First-principles data

Task: estimate the RPA+ on HSE06's orbitals result for Na hopping between interstitial positions in indium monophosphide (InP) (q = +1).
Answer: migration energy Em for 3D transport 0.90 eV

Q: What does DFT-HSE06 give for Ge migration by the vacancy mechanism in GeO2 (rutile, charge -4) (remark: not checked against measurements)?
A: The Em (second-shortest jump, 3.43 Å) is 3.04 eV.

Task: estimate the DFT-HSE06 result for Na hopping between interstitial positions in zinc monoselenide (ZnSe) (q = +1) (remark: this method missed its lab check).
Answer: migration energy Em for 3D transport 0.94 eV

Q: What does RPA+ on r²SCAN's orbitals give for Cr hopping between interstitial positions in silicon(IV) oxide (SiO₂) (α-quartz, q = +2, unpaired electrons: 4) (remark: this method missed its lab check)?
A: The migration barrier along [0 0 1] is 0.44 eV.

Task: estimate the RPA+ on r²SCAN's orbitals result for Ni hopping between interstitial positions in red copper oxide (Cu₂O) (cuprite, q = 0) (remark: At the highest saddle the closed shell isn't the lowest electronic state; this method missed its lab check).
Answer: migration energy Em for 3D transport 0.92 eV

Q: What does r²SCAN+rVV10 on a learned potential's paths give for Cd hopping between interstitial positions in Hg₂CdS₃ [Cc] (ion charge: 2, path: the easiest)?
A: The activation energy for migration is 0.34 eV.

Q: What does DFT-HSE06 give for Ga hopping between interstitial positions in carborundum (SiC) [F-43m] (3C, q = +3)?
A: The migration barrier for 3D percolation is 2.81 eV.

Task: estimate the DFT-r2SCAN result for Mn migration by the interstitial mechanism in GaP (zinc-blende, charge 0, unpaired electrons: 3).
Answer: migration energy Em for 3D transport 0.60 eV